Task: estimate the r²SCAN+rVV10 result for the band of the Al-F stretch of F bonded to two Al (mixed with the skeletal bend at Al bonded to three F and three O; motion of the slab's own bonds; 20 modes per cell) on fluorinated α-Al2O3(0001), with 15.3 bridging F per nm² (supercell cross-section 1.4 nm²) (remark: such values missed their lab check in r2SCAN+rVV10).
Answer: intensity-weighted band center in the harmonic approximation 651 cm^-1

Q: What does r²SCAN on HSE06 geometries give for a vacancy of O in beta-Ga2O3 [C2/m] (charge +1, spin 1/2, on the O site with 3 Ga at a mean 1.91 Å, about Cs symmetry, nucleus: O with 3 Ga at 1.85 to 1.90 Å, 3.47 Å from the atom with the most spin, mean of 2 alike) (remark: this charge is never the stable one; in a test radical the isotropic part was over 25% off the all-electron value)?
A: The isotropic hyperfine interaction with the oxygen-17 nucleus is -17.7 MHz and the A_dip(¹⁷O) (A∥ = A_iso + 2A_dip) is -2.29 MHz.

Q: What does r²SCAN-D4//PBE0-D3(BJ) give for the gas-phase reaction IrHF5 → IrF4 + HF (remark: not checked against measurements)?
A: The ΔH_rxn at 298 K is -123.2 kJ mol⁻¹.

Task: estimate the PBEsol result for interstitial O at the coincidence interface of Al3Sc(111) with O-terminated α-quartz SiO2(0001) (one solute per 0.87 nm² of interface, lattice-matched at 3:4 surface cells with a 30° twist, mismatch strain of 1.7% and 1.7% taken up by SiO2) (remark: not checked against measurements; an idealized interface, with no sites tried inside the SiO2; the partner has distorted; a lower structure may exist).
Answer: segregation energy at the most stable site, relative to an interstitial site in bulk Al3Sc (negative = favourable) -1.99 eV

Q: What does r2SCAN give for polar orthorhombic (Pca21) Hf0.5Zr0.5O2 with Ga on 12.5% of the cation sites and Ta on 12.5% of the cation sites (zero stress, single Hf12Zr12Ga4Ta4O64 SQS cell, homogeneous polarization switching with polar and spacer layers interchanged) (remark: the same calculation in r2SCAN+rVV10 missed its lab check; another path to the same state is lower; real films switch at far lower fields)?
A: The Ec,int from the path's maximum slope, forward direction is 7.7 MV/cm and the intrinsic coercive field from the maximum slope of the switching path, backward is 2.9 MV/cm.

Q: What does r2SCAN give for a Br atom occupying an O lattice site in baddeleyite-type hafnium(IV) oxide (O sublattice position coordinated by 3 Hf atoms, mean separation 2.08 Å, total spin magnetization 0 μB (charge state +3), 1 μB (charge state +2)) (remark: it has rearranged away from the named sites; one charge is never the lowest (negative U); from an extrapolated curve; such barriers missed their lab check, and real ones can be far lower)?
A: The classical activation energy for electron capture at charge +3, from the CC diagram is 0.26 eV and the non-radiative electron-capture barrier by Marcus theory, starting from charge state +3 is 0.64 eV.

Q: What does LC-ωPBE-D3(BJ)/SMD//B3LYP-D4 give for Ge-H oxidation of GeF3-H by H2O2(aq) (3 additional explicit water molecules, 1 M etchant, stepwise oxidation) (remark: this method missed its lab check; the change with temperature is unreliable; ωB97M-V's barriers for Ge and SiGe are far above those from measured etch rates)?
A: The log10 of the pseudo-first-order Eyring rate constant per bond in s⁻¹ at 80 °C and 1 mol/L etchant is -8.8.

Task: estimate the r²SCAN-D4//ωB97X-D3(BJ) result for the gas-phase pre-insertion complex of ScBr3 and SiCl2 leading to Sc(SiBrCl2)Br2 (spin multiplicity 1) (remark: not checked against measurements).
Answer: ΔH(298 K) relative to separated reactants -125.8 kJ mol⁻¹